We ran HSE06 on rhombohedral RbBrF2 [No. 166] (-0.75% biaxial strain in the (0001) plane) and found that its lowest zone-center optical phonon frequency (negative if imaginary) is 69.53 cm-1.
We ran HSE06 on Pd4CuGaP [P4/mmm] and found that its lowest zone-center optical phonon frequency (negative if imaginary) is 79.89 cm-1.